Simulation summary

B-type Sc2O3 [C2/m], +1.5% uniaxial strain along [001], other dimensions held by HSE06 => computed smallest direct gap 5.474 eV [experiment: unstrained Sc2O3 (Ia-3): band gap = 6.0 eV (approximate)]